First-principles data

orthorhombic NiB(010) deposited on InSe(0001) (P6_3/mmc)
functional: r²SCAN+rVV10
shortest interatomic distance across the interface: 2.59 Å
interface dipole barrier: 0.583 eV

trigonal Li2ZrF6(10-11) deposited on orthorhombic BiTaO4(110)
functional: r²SCAN+rVV10
interface separation energy: 0.814 J/m²
shortest interatomic distance across the interface: 1.96 Å
interface dipole barrier: 1.53 eV

hexagonal MoN(10-11) deposited on cubic Ta(110)
functional: r²SCAN+rVV10
interface separation energy: 4.91 J/m²
shortest interatomic distance across the interface: 1.98 Å
work function difference (film minus the substrate): -1.01 eV

Fm-3m Cu(111) on Pnma BiF3(010)
functional: r²SCAN+rVV10 with HSE06 band edges
remark: this method failed a lab check: a barrier's change between two metals on one substrate
p-type Schottky barrier height: 4.21 eV

Fm-3m Pd(100) on Fm-3m Cu(100)
functional: r²SCAN+rVV10
interface separation energy: 3.72 J/m²
shortest interatomic distance across the interface: 2.45 Å
work function difference (film minus the substrate): 0.508 eV

tetragonal Ti2Si [I4/mcm, no. 140]
functional: r2SCAN meta-GGA
mean atomic volume: 15.4 Å3/atom

tetragonal Cd28O5S23 [P-4m2, no. 115]
functional: HSE06 hybrid DFT
computed bandgap: 1.22 eV

hexagonal IrHf6Sb2 [P-62m, no. 189], (10-10) surface
functional: r2SCAN meta-GGA
E_surf: 1.65 J/m²

CdTe/ZnMgTe (31.25% Zn) heterostructure on CdTe(110)
functional: HSE06+SOC
Ec(second layer) - Ec(first layer): 0.641 eV
Ev(first layer) - Ev(second layer): 0.367 eV
computed band gap Eg of the first layer: 1.27 eV
computed band gap Eg of the second layer: 2.27 eV

cubic LiI(110) deposited on orthorhombic Si2CN4(100)
functional: r²SCAN+rVV10 with HSE06 band edges
Ev(film) - Ev(substrate): 1.18 eV
Ec(film) - Ec(substrate): 0.374 eV

monoclinic GaIn4N5 [P2_1, no. 4]
functional: an estimate of the branch point (r²SCAN)
EBP − E_VBM: 1.42 eV

rhombohedral AgScO2(01-12) deposited on tetragonal BaTiO3(100)
functional: r²SCAN+rVV10
interface separation energy: 1.22 J/m²
shortest interatomic distance across the interface: 1.92 Å
interface dipole barrier: -0.0890 eV

P63/mmc BN(0001) on P312 SrGeTeO6(11-22), fit 2
functional: r²SCAN+rVV10 with HSE06 band edges
Ev(film) - Ev(substrate): 1.74 eV
Ec(film) - Ec(substrate): 2.01 eV

tetragonal SnO2(100) deposited on cubic Si(110), fit 2
functional: r²SCAN+rVV10
interface separation energy: 2.96 J/m²
shortest interatomic distance across the interface: 1.66 Å
interface dipole barrier: 0.641 eV

tetragonal InSc2SbTe2 [P-4m2, no. 115]
functional: DFT (PBEsol)
K0: 68 GPa

cubic K(111) deposited on hexagonal AuSn(0001)
functional: r²SCAN+rVV10
interface separation energy: 1.02 J/m²
shortest interatomic distance across the interface: 3.13 Å
work function difference (film minus the substrate): -2.34 eV

pyrochlore Hf2Y2O7
functional: r2SCAN meta-GGA
computed bandgap: 3.76 eV

P42/mnm MgF2(100) on F-43m GaAs(100)
functional: r²SCAN+rVV10
interface separation energy: 0.206 J/m²
shortest interatomic distance across the interface: 2.33 Å
interface dipole barrier: -0.00658 eV

Ir2Si on SiGe(110)
functional: r2SCAN meta-GGA
energy per unit interface area: -0.0330 J/m²

InAlAs (75% In)/InGaSb (6.25% In) heterostructure on In0.75Al0.25As(110)
functional: HSE06+SOC
Ec(second layer) - Ec(first layer): 0.572 eV
Ev(first layer) - Ev(second layer): -0.918 eV
computed band gap Eg of the first layer: 0.848 eV
computed band gap Eg of the second layer: 0.502 eV

cubic ScAl3(100) deposited on tetragonal ZnF2(100), fit 2
functional: r²SCAN+rVV10
shortest interatomic distance across the interface: 1.72 Å
interface dipole barrier: -0.878 eV

Eu/GaP(001)
functional: r2SCAN meta-GGA
energy per unit interface area: -2.84 J/m²

Mo(110) on CaTiO3(100) (orthorhombic perovskite structure)
functional: r²SCAN+rVV10
remark: this method failed a lab check: a work of adhesion's change between two substrates
work of interfacial separation per unit area: 2.03 J/m²
adhesion work (no more than twice the surface energy of the metal): 2.03 J/m²
contact angle (CA): 113 °

In0.625Al0.25Ga0.125As/AlAsSb (43.75% Sb) heterostructure on InP(001)
functional: HSE06+SOC
Ec(second layer) - Ec(first layer): 0.639 eV
Ev(first layer) - Ev(second layer): -0.0109 eV
computed band gap Eg of the first layer: 0.924 eV
computed band gap Eg of the second layer: 1.55 eV

rhombohedral Zn2SiO4(21-31) deposited on cubic CdSe(111)A
functional: r²SCAN+rVV10
interface separation energy: 0.859 J/m²
shortest interatomic distance across the interface: 2.21 Å
interface dipole barrier: 0.786 eV

orthorhombic FeAl3Si2(001) contact to cubic BaSnO3(110), fit 2
functional: r²SCAN+rVV10 with HSE06 band edges
remark: this method failed a lab check: a barrier's change between two metals on one substrate
n-type Schottky barrier height: -0.822 eV
p-type Schottky barrier height: 3.41 eV

cubic TaC(100) deposited on cubic Pb(100)
functional: r²SCAN+rVV10
interface separation energy: 1.05 J/m²
shortest interatomic distance across the interface: 2.83 Å
work function difference (film minus the substrate): -0.208 eV

tetragonal Ti3P [I-4, no. 82], (321) surface
functional: r2SCAN meta-GGA
E_surf: 2.20 J/m²

cubic LiBr(100) deposited on orthorhombic SiS2(010), fit 2
functional: r²SCAN+rVV10 with HSE06 band edges
Ev(film) - Ev(substrate): 0.380 eV
Ec(film) - Ec(substrate): 2.64 eV

1L-ZrS2 on a Pd(111) electrode
functional: r²SCAN+rVV10 with HSE06 band edges
remark: this method failed a lab check: a barrier's change between two contacts, against spectra
n-type Schottky barrier height: 0.598 eV
p-type Schottky barrier height: 1.39 eV

cubic Au(111) deposited on cubic C(111)
functional: r²SCAN+rVV10
remark: this method failed a lab check: work of separation
interface separation energy: 0.829 J/m²

trigonal CaI2(0001) deposited on trigonal Se(10-10)
functional: r²SCAN+rVV10 with HSE06 band edges
Ev(film) - Ev(substrate): -1.40 eV
Ec(film) - Ec(substrate): 1.30 eV